Computed values

According to r2SCAN meta-GGA, AuPd8As2 (C2/m) has a computed electronic band gap E_g with SOC included of 0.00 eV.
At the HSE06 hybrid DFT level, GeNbTe6 (C2/m) shows a computed electronic band gap E_g with SOC included of 0.00 eV.
According to r2SCAN meta-GGA, In4AuBa5 (P4/mmm) has a computed electronic band gap E_g with SOC included of 0.00 eV.
At the HSE06 hybrid DFT level, SnLa2Te (C2/c) shows a computed electronic band gap E_g with SOC included of 0.00 eV.
At the r2SCAN meta-GGA level, Ni3InSn5 (C2/m) shows a computed electronic band gap E_g with SOC included of 0.00 eV.
At the r2SCAN meta-GGA level, Ru2TaSc (P4/mmm) shows a computed electronic band gap E_g with SOC included of 0.00 eV.
At the r2SCAN meta-GGA level, SnPdBa (P213) shows a computed electronic band gap E_g with SOC included of 0.00 eV.
According to r2SCAN meta-GGA, Pt2NbTi (Cmmm) has a computed electronic band gap E_g with SOC included of 0.00 eV.
According to r2SCAN meta-GGA, Ga2PtPdBa (P4/nmm) has a computed electronic band gap E_g with SOC included of 0.00 eV.
At the r2SCAN meta-GGA level, Pt2Ni5Fe4 (C2/m) shows a computed electronic band gap E_g with SOC included of 0.00 eV.
At the r2SCAN meta-GGA level, Ta4NbRu (Cmmm) shows a computed electronic band gap E_g with SOC included of 0.00 eV.
At the r2SCAN meta-GGA level, GaIrSc2 (P4/mmm) shows a computed electronic band gap E_g with SOC included of 0.00 eV.
According to r2SCAN+rVV10, inverse perovskite PbNd3N (remark: 4f levels left out) has a computed electronic band gap E_g with SOC included of 0.00 eV.
At the r2SCAN meta-GGA level, BiAg2Pd (F-43m) shows a computed electronic band gap E_g with SOC included of 0.00 eV.
At the r2SCAN meta-GGA level, BiBa3Sb2O9 (P-3m1) shows a computed electronic band gap E_g with SOC included of 0.00 eV.
In the lab, Te (hexagonal, P3121) shows a band gap of 0.34 eV. According to r2SCAN+rVV10, tellurium (Te) (C2/m) has a computed electronic band gap E_g with SOC included of 0.00 eV.
At the r2SCAN meta-GGA level, Sn2CuRhLa (P21/m) shows a computed electronic band gap E_g with SOC included of 0.00 eV.
According to r2SCAN meta-GGA, AuNiSe2 (P63/mmc) has a computed electronic band gap E_g with SOC included of 0.00 eV.
According to r2SCAN meta-GGA, Fr2NaMgF6 (Fm-3m) has a computed electronic band gap E_g with SOC included of 0.00 eV.
According to r2SCAN meta-GGA, Ga4Ir2Sc3 (C2/m) has a computed electronic band gap E_g with SOC included of 0.00 eV.
At the r2SCAN meta-GGA level, Al4AuNiY2 (Amm2) shows a computed electronic band gap E_g with SOC included of 0.00 eV.
At the r2SCAN meta-GGA level, Ti4AuS8 (F-43m) shows a computed electronic band gap E_g with SOC included of 0.00 eV.
At the r2SCAN meta-GGA level, IrNi2Y2 (C2/c) shows a computed electronic band gap E_g with SOC included of 0.00 eV.
At the HSE06 hybrid DFT level, pilsenite (Bi4Te3) shows a computed electronic band gap E_g with SOC included of 0.00 eV.